compound  symmetry  system  theory  remark  result
layered perovskite distrontium ruthenate  -  -  PBEsol  -  density of states within about 0.2 eV of the Fermi energy 0.486 states/eV per atom
Ca₂Pt₆Si₃  P31m  neutral silicon on the platinum site (10-fold site), supercell of 33 atoms  r2SCAN  -  maximum atomic displacement in the host lattice 0.057 Å
Y₆RhZn₅  C2/m  -  r2SCAN  -  lattice parameter along the a axis 5.000 Å; b lattice parameter 14.99 Å; c-axis lattice parameter 7.069 Å
Fe7Ni3  C2/m  -  EAM (force field)  without LO-TO splitting  maximum zone-center phonon frequency (no LO-TO splitting) 288 cm⁻¹
fluorite-type PtIn₂  -  -  SG4  -  density of states within about 0.4 eV of the Fermi energy 0.414 states/eV per atom
VW3N4  Pmm2  -  r2SCAN  -  lattice parameter along the a axis 2.839 Å; b lattice parameter 5.626 Å; c-axis lattice parameter 4.908 Å
Sc₅IrZn₄  P4/mmm  -  MACE-MPA-0 (machine-learned potential)  -  second-order elastic constant C44 63.87 GPa; Hill-averaged Poisson ratio 0.255; speed of sound (longitudinal, polycrystalline) 4.622 km s⁻¹; transverse acoustic velocity vT in polycrystalline form 2.652 km s⁻¹; ΘD (elastic) 333.4 K
RbKAuSb  P21/m  neutral Rb vacancy, 32-atom cell, from the pure elements  LDA  doubtful: it includes the strain energy of another functional's geometry  E_form 1.53 eV
TaSn2S4Se2  C2/m  sheet, 2 layers  rVV10  doubtful: the cells may differ in a second way, such as a distortion that only some of them made, so their differences needn't come from the stated change  E_vac − EF 5.62 eV
TiPt2SSe5  P3m1  -  optB88-vdW  -  density of states within about 0.4 eV of the Fermi energy 0.233 states/eV per atom
Pt₄SeS₅Te₂  P1  -  MACE-MPA-0 (machine-learned potential)  doubtful: it includes the strain energy of another functional's geometry  E_mix (ref. Pt₂Se₃Te and Pt₂S₃Te, both Cm) 10.51 meV atom⁻¹
(100) Ti₃MoC₄ surface  I4/mmm  4.3 Å thick film  r2SCAN  -  surface energy per unit area 1.75 J m⁻²
(110) Mo₈Cr surface  I4/mmm  13.1 Å thick film  HSEsol  -  E_vac − EF 4.82 eV
PdNiGeSi  Pmc21  (010) surface, 17.8 Å film  r2SCAN  -  E_vac − EF 4.28 eV
MoSeTe  P63mc  sheet, 4 layers  LDA  doubtful  ionization potential (IP) 3.83 eV
W₂CoNi₂Si₄  Imm2  -  vdW-DF2  -  density of states within about 0.4 eV of the Fermi energy 0.592 states/eV per atom
GaAl4PSb4  Imm2  -  HISS  -  calculated E_gap 1.40 eV
(101̄0) VGaO₃ surface  P6₃/mmc  5.5 Å thick film  r2SCAN  doubtful  surface energy per unit area 1.20 J m⁻²
Hf2Zr2TiSe10  Cm  -  optPBE-vdW  doubtful: it includes the strain energy of another functional's geometry  ΔEf -1.32 eV per atom
Y₅Ir₂Sb  I4/mcm  -  PBEsol  -  ΔEf -0.82 eV per atom
Cd2HgSe2Te  Cm  -  HSE06  -  calculated maximum gap around the Fermi energy 0.768 eV; calculated highest occupied to lowest unoccupied eigenvalue gap 0.768 eV
LaPdSi  I4₁md  gadolinium dopant on a lanthanum site, 25% Gd doping  BEEF-vdW  -  density of states within about 0.4 eV of the Fermi energy 0.715 states/eV per atom; degree of spin polarisation around EF -8.84 %; total magnetic moment per cell 7.041 μB; largest atomic spin magnetic moment 6.763 μB
HfBiTe  R3̄m  2D sheet, number of layers: 2  mBEEF  -  E_vac − EF 5.06 eV
ScBi2AlO6  P21/c  -  r2SCAN  -  hole effective mass (harmonic mean over directions) 1.216 m_0; Hill-averaged shear modulus GH 78.57 GPa; Hill Young's modulus EH 206.0 GPa; Hill-averaged Poisson ratio 0.311; speed of sound (longitudinal, polycrystalline) 5.926 km s⁻¹